Simulation summary

1. rhombohedral ordered ZnS0.25Se0.25Te0.5 in R3m, rhombohedral, Sb_Zn center (next to 3 S and 1 Te), 1 in 16: PBEsol+SOC (remark: doubtful: the moment doesn't fit the electron count, so bands are partly filled on this k-mesh) net spin magnetic moment per cell 0.853 Bohr magnetons, maximum local spin moment 0.206 Bohr magnetons, magnitude of the largest atomic orbital magnetic moment 0.004 Bohr magnetons